GaAl2P3 (space group I-4m2), (100) surface, 7.7 Å film / HSE06@PBE / electron affinity χ 4.04 eV
ZnHg2S2Se (space group P1) / DFT-PBEsol / density 6.985 g/cm3 / average nearest-neighbour interatomic distance 2.414 Å / a-axis lattice constant 7.060 Å / lattice parameter b 7.063 Å / c lattice constant 7.082 Å / mean nearest-neighbour (NN) distance of mercury for a coordination number of 4 2.576 Å
CoNiH2 (space group P4/mmm) / vdW-DF-cx / D(E) averaged from about 0.4 eV below to about 0.4 eV above EF 0.790 states/eV per atom / spin polarization around the Fermi energy -50.47 % / maximum atom-resolved spin moment 0.880 μB
WMoO4 (space group #8), 2D sheet, N = 3 layers / PET-MAD-S 1.6+D3(BJ) (machine-learned potential) / cleaving energy 0.48 J m⁻²
HfZrO4 (space group #115) / DFT (LDA) / electron effective mass m* 0.79 mₑ
RuAl2 (space group #139), (100) slab, 12.5 Å thick film / DFT-PBEsol / electron work function 4.39 eV
Sn2Ge2S3Te (space group Pm), sheet, 2 layers / DFT (LDA) (remark: doubtful) / E_vac − E_VBM 4.90 eV
beta1-NiZn (space group #123), iron incorporated on the nickel sublattice (Fe_Ni), 12.5% Fe doping / DFT-PBEsol / a-axis lattice constant 2.671 Å / c lattice constant 3.245 Å / average distance from the impurity site to the 12 nearest atoms 2.554 Å / atomic volume change ΔΩ/Ω0 0.712 %
Hf2Zr2CN3 (space group #160) / DFT-PBEsol / D(E) averaged from about 0.4 eV below to about 0.4 eV above EF 0.281 states/eV per atom
Ge3Si3N8 (space group #9) / DFT-PBE / a-axis lattice constant 8.079 Å / lattice parameter b 13.93 Å / c lattice constant 5.825 Å
Cu2InAl3 (space group #42) / PET-OMat-S (machine-learned potential) / bulk modulus B0 83 GPa
TiMoS2Se2 (space group #156), neutral molybdenum vacancy (V_Mo) (next to 3 S and 3 Se), supercell size: 36 atoms / GFN1-xTB (tight binding) (remark: doubtful: it relaxed to a cell whose proportions differ from the given one's by over 8%) / D(E) averaged from about 0.4 eV below to about 0.4 eV above EF 0.691 states/eV per atom
Hf3Si2 (space group #127) / DFT-r2SCAN / formation enthalpy -0.84 eV/atom
Sb2SeTe2 (space group R3m), sheet, 2 layers / PBE+D3(BJ) (remark: doubtful) / electron affinity χ 4.05 eV
Ge (space group P63/mmc), (0001) surface, 12.0 Å film / SCAN / electron work function 4.17 eV; vs lab value: Ge (diamond, Fd-3m): work function 5 eV
CoNiCu (space group #12), (100) slab, 12.2 Å thick film / DFT-PBEsol / specific surface energy 2.61 J m⁻²